Calculated properties

compound  symmetry  case  theory  result
Ti2Rh5Si  Pbam, orthorhombic  -  GGA-PBEsol  density of states within about 0.4 eV of the Fermi level 0.401 states/eV per atom; shear modulus (Hill average) 112.5 GPa; Young's modulus (Hill average) 293.7 GPa; Poisson's ratio (Hill average) 0.305
VMoC  P3m1, trigonal  neutral Mo vacancy (Vac_Mo), simulation box of 27 atoms  r²SCAN  density of states within about 0.4 eV of the Fermi level 0.517 states/eV per atom
Y3Bi2S  P-3m1  P substituting for Bi, 1 in 8  SOGGA  density of states within about 0.4 eV of the Fermi level 0.333 states/eV per atom
CsCuAs  C2/m, monoclinic  -  r²SCAN  density of states within about 0.4 eV of the Fermi level 0.576 states/eV per atom
Ta3WC3  R3m, rhombohedral  neutral Ta vacancy (V_Ta) (site 2 of 3), simulation box of 28 atoms  r²SCAN  density of states within about 0.4 eV of the Fermi level 0.346 states/eV per atom
SrFe2P4  I4/mmm, tetragonal  -  optB88-vdW  density of states within about 0.4 eV of the Fermi level 0.564 states/eV per atom
Zr3Co2In3  P31m, trigonal  neutral antisite In on the Co sublattice (In_Co), simulation box of 24 atoms  HSE  density of states within about 0.4 eV of the Fermi level 0.371 states/eV per atom
La4InGa2  R-3m, rhombohedral  -  SG4  density of states within about 0.4 eV of the Fermi level 0.982 states/eV per atom